Crystal	Symmetry	System	Method	Remark	Result
monoclinic hafnia	No. 14	Ca_Hf-Ti_Hf complex, charge -1, spin 1/2, about C1 symmetry, nucleus: Hf with 7 O at 2.04 to 2.21 Å, 2.17 Å from the atom with the most spin	hybrid DFT (HSE06)	this charge is never the stable one	net spin on the atom (in its Voronoi cell) -0.006 electrons; net p spin on the atom (in its PAW sphere) -0.001 electrons; net d spin on the atom (in its PAW sphere) -0.005 electrons
C	Fd-3m	B on C's site next to Mg on C's site, charge +1, spin 1, about C3v symmetry, nucleus: C with 4 C at 1.50 to 1.56 Å, 1.5 Å from the atom with the most spin, mean of 6 alike	r2SCAN on HSE06 geometries	-	net spin on the atom (in its Voronoi cell) 0.011 electrons
silicon	-	Au_Si-Mn_i complex, charge +1, spin 3/2, about C3v symmetry, nucleus: Mn with 9 Si at 2.51 to 2.77 Å and 1 Au at 2.57 Å, part of the defect and with the most spin	DD-PBE0 on HSE06 geometries	may be spin-contaminated; sensitive to the k-mesh	net spin on the atom (in its Voronoi cell) 3.627 electrons
3C-SiC	F-43m	Zn on Si's site, 3C polytype, charge +1, spin 3/2, about Td symmetry, nucleus: Si with 4 C at 1.88 to 1.89 Å, 3.46 Å from the atom with the most spin, mean of 12 alike	PBEsol on HSE06 geometries	-	net spin on the atom (in its Voronoi cell) 0.000 electrons
monoclinic ZrO2	P21/c	Ti on Zr's site next to a vacancy of O, charge +1, spin 1/2, on the O site with 3 Zr at a mean 2.09 Å, about C1 symmetry, nucleus: Ti with 6 O at 1.95 to 2.33 Å, part of the defect and with the most spin	r2SCAN on HSE06 geometries	-	net spin on the atom (in its Voronoi cell) 0.806 electrons
diamond-cubic Ge	Fd-3m	Bi on Ge's site next to a vacancy of Ge, at the measured lattice, charge 0, spin 1/2, about Cs symmetry, nucleus: Ge with 3 Ge at 2.47 to 2.50 Å, with the most spin, mean of 2 alike	DD-PBE0 on HSE06 geometries	probably depends on the cell's size; sensitive to the k-mesh	net spin on the atom (in its Voronoi cell) 0.139 electrons
A-type lanthana	-	Ni_La, charge +1, spin 2, about Cs symmetry, nucleus: Ni with 4 O at 1.86 to 1.93 Å, part of the defect and with the most spin	r2SCAN on HSE06 geometries	a lower, rearranged state exists	net spin on the atom (in its Voronoi cell) 1.965 electrons
wurtzite GaN	P63mc	Cd on Ga's site next to Fe on Ga's site, charge 0, spin 2, about C1 symmetry, nucleus: Fe with 4 N at 1.85 to 1.96 Å, part of the defect and with the most spin	r2SCAN on HSE06 geometries	-	net spin on the atom (in its Voronoi cell) 3.530 electrons
theta-aluminum oxide	No. 12	F_O-Hf_Al complex, charge -1, spin 1/2, on the O site with 3 Al at a mean 1.83 Å and the Al site with 6 O at a mean 1.93 Å, about C1 symmetry, nucleus: Hf with 5 O at 2.07 to 2.38 Å and 1 F at 2.20 Å, part of the defect and with the most spin	PBEsol on HSE06 geometries	-	net spin on the atom (in its Voronoi cell) 0.410 electrons
HZO	No. 7	Ga_Hf-Y_Hf complex, polar orthorhombic phase, Hf and Zr in alternate (001) planes, charge -1, spin 1/2, about C1 symmetry, nucleus: Y with 7 O at 2.15 to 2.52 Å, part of the defect, 2.52 Å from the atom with the most spin	r2SCAN on HSE06 geometries	a lower, rearranged state exists	net spin on the atom (in its Voronoi cell) 0.001 electrons
ZrSiO4	I41/amd	P on Si's site, charge 0, spin 1/2, about Cs symmetry, nucleus: Zr with 8 O at 2.19 to 2.33 Å, with the most spin	r2SCAN on HSE06 geometries	this charge is never the stable one	net spin on the atom (in its Voronoi cell) 0.594 electrons
rutile tin dioxide	-	Ga_Sn-Sb_Sn complex, charge +1, spin 1/2, about Cs symmetry, nucleus: Sn with 6 O at 2.00 to 2.18 Å, 2.18 Å from the atom with the most spin	DD-PBE0 on HSE06 geometries	-	net spin on the atom (in its Voronoi cell) -0.006 electrons
zincblende SiGe	-	Mn_Si, an ordered alloy, charge +1, spin 1, about Td symmetry, nucleus: Si with 4 Ge at 2.39 to 2.41 Å, 3.94 Å from the atom with the most spin, mean of 12 alike	r2SCAN on HSE06 geometries	may be spin-contaminated	net spin on the atom (in its Voronoi cell) -0.015 electrons
aluminum nitride	-	Ti_Al-Y_Al complex, charge 0, spin 1/2, about Cs symmetry, nucleus: Ti with 4 N at 1.96 to 2.05 Å, part of the defect and with the most spin	PBEsol on HSE06 geometries	-	net spin on the atom (in its Voronoi cell) 0.710 electrons
sinoite (disilicon dinitride oxide)	-	Al_Si-O_N complex, charge -1, spin 1/2, about C1 symmetry, nucleus: Si with 1 O at 1.62 Å and 2 N at 1.74 to 1.75 Å, with the most spin	PBEsol on HSE06 geometries	this charge is never the stable one	net spin on the atom (in its Voronoi cell) 0.590 electrons
cubic yttria	No. 206	Hf_Y-N_O complex, charge -1, spin 1/2, on the Y site with 6 O at a mean 2.28 Å, about C1 symmetry, nucleus: Y with 6 O at 2.24 to 2.38 Å, 3.81 Å from the atom with the most spin	hybrid DFT (HSE06)	-	net spin on the atom (in its Voronoi cell) 0.128 electrons; net s spin on the atom (in its PAW sphere) 0.005 electrons; net p spin on the atom (in its PAW sphere) 0.019 electrons; net d spin on the atom (in its PAW sphere) 0.059 electrons; net f spin on the atom (in its PAW sphere) 0.004 electrons
gallium arsenide	-	Ta_i, charge +2, spin 3/2, about Td symmetry, nucleus: Ga with 4 As at 2.45 to 2.46 Å, 8.39 Å from the atom with the most spin, mean of 24 alike	r2SCAN on HSE06 geometries	-	net spin on the atom (in its Voronoi cell) 0.002 electrons
β-silicon nitride	-	Mg_Si-O_i complex, charge -1, spin 1/2, about Cs symmetry, nucleus: Si with 4 N at 1.72 to 1.75 Å, 2.76 Å from the atom with the most spin	PBEsol on HSE06 geometries	-	net spin on the atom (in its Voronoi cell) 0.001 electrons